First-principles data

Compound, Symmetry, Method, Largest ωLO among the polar modes [cm^-1]
foordite tin niobate, -, DFT (r2SCAN), 902
Tm2Cu(SO4)2(TeO3)2, P-1, r2SCAN and HSE06, 1252